Calculated properties

1. Co8Pt (I4/mmm), with the lattice vectors of Co8Ni: PBEsol bulk modulus 309 GPa
2. Nb3Ru4Ti (I4/mmm): r2SCAN bulk modulus 243 GPa
3. Hg8Ge (I4/mmm), on the lattice of Au8Ge: PET-MAD-S 1.6 (machine-learned potential) bulk modulus 179 GPa
4. CaSbO3 (R-3): SevenNet-l3i5+D3(BJ) (machine-learned potential) bulk modulus 119 GPa
5. Ir3CuAl4 (I4/mmm), I4/mmm-ordered, unlike-pair fraction 50%: PBEsol bulk modulus 214 GPa
6. Nb5MoCu4 (P4/mmm): SevenNet-l3i5 (machine-learned potential) bulk modulus 162 GPa
7. SnSi3Bi4S4 (P1): PET-OMat-S+D3(BJ) (machine-learned potential) bulk modulus 24 GPa
8. ordered SnS0.25Se1.5Te0.25 (P3m1): rVV10 bulk modulus 34 GPa
9. MnCu2Pt2Pd4 (Imm2): PET-OMat-S (machine-learned potential) bulk modulus 140 GPa
10. InScSe2 (P4/mmm): PBEsol bulk modulus 64 GPa
11. Co7Au (Fm-3m), with the lattice vectors of Co7Cu: r2SCAN (remark: doubtful: two programs disagree under PBEsol) bulk modulus 281 GPa
12. Y3NiIn5 (P-62m): r2SCAN bulk modulus 74 GPa
13. Y2Si2Se7 (C2/m): r2SCAN bulk modulus 47 GPa
14. ZnAt2 (I-42d): PET-MAD-S 1.6 (machine-learned potential) (remark: doubtful: it relaxed to a cell whose proportions differ from the given one's by over 8%) bulk modulus 13 GPa
15. ordered InP0.875Sb0.125 (P-4m2): PET-OMAD-S (machine-learned potential) bulk modulus 61 GPa
16. Cs2SnCl3Br (I4mm): PBEsol bulk modulus 18 GPa
17. B2 TiRu: HSE06 bulk modulus 242 GPa
18. ordered Cd0.8Mg0.2S0.2Te0.8 (Cm): PET-OMAD-S (machine-learned potential) bulk modulus 42 GPa
19. Pd4Au5 (C2/m): PET-MAD-S 1.6 (machine-learned potential) bulk modulus 134 GPa
20. HgSbAs (P3m1): r2SCAN bulk modulus 15 GPa
21. SrLiSb (P6_3/mmc): HSE06 bulk modulus 35 GPa
22. Pt5NiPdSi2 (I-4m2): PET-OMat-S (machine-learned potential) bulk modulus 170 GPa
23. C24H10F24N10Co2 (P-1): r2SCAN+rVV10 bulk modulus 12 GPa
24. Sc2H2ClBr3 (P3m1): PET-MAD-S 1.6+D3(BJ) (machine-learned potential) bulk modulus 36 GPa
25. MgPbSe2 (P4/mmm): SevenNet-0 (machine-learned potential) bulk modulus 59 GPa
26. Zr6CBi (R-3): HSE06 bulk modulus 113 GPa
27. Cu9In2Ge (P4/mmm): PBEsol bulk modulus 138 GPa
28. Pb2ZrO2Se2 (I4/mmm): SevenNet-0 (machine-learned potential) bulk modulus 75 GPa
29. BaCo3Ni2 (P6/mmm): PBEsol bulk modulus 123 GPa
30. C4H5BrAtN3 (P-1): rVV10 bulk modulus 14 GPa
31. Bi2YS4Cl (C2/m), with the lattice vectors of Bi2InS4Cl: PET-OMAD-S (machine-learned potential) bulk modulus 61 GPa
32. Pt2SnSi2 (P6_3/mmc): MACE-MPA-0 (machine-learned potential) bulk modulus 146 GPa